{"compound": "ZrTiSe₂Te₂", "space_group": "P3m1", "system": "sulfur-for-tellurium substitution (next to 3 Ti), 1 in 8", "method": "LDA", "density of states within about 0.4 eV of the Fermi energy [states/eV per atom]": 0.454}
{"compound": "CaScZnGa", "space_group": "F4̄3m", "method": "PET-OMat-S (machine-learned potential)", "bulk modulus B0 [GPa]": 52}
{"compound": "Ta₄IrCo", "space_group": "P4/mcc", "system": "neutral cobalt on the iridium site, 24-atom cell, from the pure elements", "method": "HSE06", "remark": "doubtful: it includes the strain energy of another functional's geometry", "formation enthalpy [eV]": 1.33}
{"compound": "(100) Ta₆VFe surface", "space_group": "I4/mmm", "system": "4.5 Å film", "method": "PBEsol", "density of states within about 0.2 eV of the Fermi energy [states/eV per atom]": 1.463}
{"compound": "ordered In₀.₆Al₀.₄As", "space_group": "C2/m", "method": "r²SCAN", "V/N [Å³/atom]": 21.1}
{"compound": "GaSbS₂", "space_group": "R3̄m", "method": "PET-OMat-S (machine-learned potential)", "V/N [Å³/atom]": 23.1}
{"compound": "(101̄0) Ti₃Pd₃Ge₂Si surface", "space_group": "P6̄2m", "system": "5.7 Å film", "method": "HSE06", "work function φ [eV]": 3.66}
{"compound": "(101̄0) Fe₂Co surface", "space_group": "P3̄m1", "system": "10.3 Å film", "method": "HSE06", "remark": "doubtful: it includes the strain energy of another functional's geometry", "γ_surf [J m-2]": 2.57}
{"compound": "(112̄0) Ni₂AuSn₄ surface", "space_group": "R3̄m", "system": "10.5 Å film", "method": "PBEsol", "γ_surf [J m-2]": 0.97}
{"compound": "(100) NbNi₂Al₅ surface", "space_group": "I4/mmm", "system": "5.9 Å film", "method": "PBEsol", "work function φ [eV]": 4.46}
{"compound": "RhSnTe", "space_group": "P21/c", "system": "(100) surface, 11.8 Å film", "method": "PBEsol", "IP [eV]": 4.83}
{"compound": "(010) ZrO₂ surface", "space_group": "C2/m", "system": "11.8 Å film", "method": "r2SCAN+D3(BJ)-ATM", "γ_surf [J m-2]": 1.57, "experiment": "ZrO2 (monoclinic, P21/c): mean surface energy = 1.9 J/m² (surface enthalpy, derived from experimental data)"}
{"compound": "RbHI₂", "space_group": "I4/mcm", "method": "HSE06", "density [g/cm3]": 3.575, "avg. NN distance rNN [Å]": 2.395, "cell parameter a [Å]": 8.226, "lattice constant c [Å]": 9.342, "mean Rb–neighbor distance (8 nearest neighbors) [Å]": 3.862}
{"compound": "(112̄0) ordered CdS₀.₅Te₀.₅ surface", "space_group": "R3m", "system": "8.7 Å film", "method": "LAK", "IP [eV]": 5.79}
{"compound": "Al₅P₂AsSb₂", "space_group": "Cm", "system": "neutral vacant phosphorus site (site 1 of 2), 30-atom cell", "method": "PBEsol", "computed E_gap (HOMO-LUMO) [eV]": 0.000}
{"compound": "(112̄0) Mg₄Pd₂GaAl surface", "space_group": "P6̄m2", "system": "6.6 Å film", "method": "PET-OMAD-S (machine-learned potential)", "γ_surf [J m-2]": 1.08}
{"compound": "LuGaB2O6", "space_group": "R-3", "method": "HSE06", "formation enthalpy [eV per atom]": -2.72}
{"compound": "Bi₂Sb₄Se₃Te₆", "space_group": "Cm", "system": "free-standing 2D crystal, 1 layer", "method": "rVV10", "direction-averaged hole mass mh (harmonic mean) [m₀]": 0.284}
{"compound": "Nb4Mo3Cr", "space_group": "P4/mmm", "system": "Zr substituting for Nb (8-fold site), 1 in 16", "method": "HSE06", "density of states within about 0.4 eV of the Fermi energy [states/eV per atom]": 0.687}
{"compound": "NaCl-type ScSe", "method": "r²SCAN", "density of states within about 0.2 eV of the Fermi energy [states/eV per atom]": 0.608, "mean Fermi speed [10⁵ m/s]": 6.612}
{"compound": "Sn₄MgZnO₆", "space_group": "Pm", "method": "HSE06", "median energy of optical transitions [eV]": 4.990, "formation energy referenced to the Pmn21 phases of Sn₂ZnO₃ and Sn₂MgO₃ [meV per atom]": 0.815}
{"compound": "Mg2BeCdS4", "space_group": "R3m", "system": "Ag substituting for Cd (site 1 of 2), 1 in 6", "method": "r²SCAN", "cell parameter a [Å]": 3.876, "lattice constant c [Å]": 77.80, "average of the 4 shortest interatomic distances from the doping site [Å]": 2.468, "relative change in volume per atom [%]": -0.562}
{"compound": "Zr₄CoRu₃Si₄", "space_group": "P1̄", "method": "SevenNet-l3i5 (machine-learned potential)", "remark": "doubtful: it relaxed to a cell whose proportions differ from the given one's by over 8%", "VRH shear modulus G [GPa]": 56.52, "Young's modulus (Voigt–Reuss–Hill average) [GPa]": 153.5, "Γ-point frequency of the computational cell's topmost phonon branch [1/cm]": 383.8, "formation energy referenced to the Cmcm phases of ZrCoSi and ZrRuSi [meV per atom]": -13.05, "Poisson's ratio (Hill)": 0.357, "longitudinal wave velocity of the polycrystalline aggregate [km s⁻¹]": 5.934}
{"compound": "Zr3NbC2N2", "space_group": "P-6m2", "method": "MS0", "density of states within about 0.4 eV of the Fermi energy [states/eV per atom]": 0.301}